rigid-ion Morse (force field) run on BaSrTi2O6 (Amm2), -1.5% uniaxial strain along [001] (remark: doubtful) finished: energy relative to the unstrained cell = 1.323 meV/atom, uniaxial stress, positive in tension = -2.299 GPa
LDA run on cubic Ni4N, +0.5% biaxial strain parallel to (110) finished: density of states within about 0.2 eV of the Fermi level = 1.554 states/eV per atom, spin polarisation near the Fermi level = -33.03 %, largest spin moment on one atom = 0.563 μB, energy relative to the unstrained cell = 0.410 meV/atom, mean in-plane stress, positive in tension = 1.500 GPa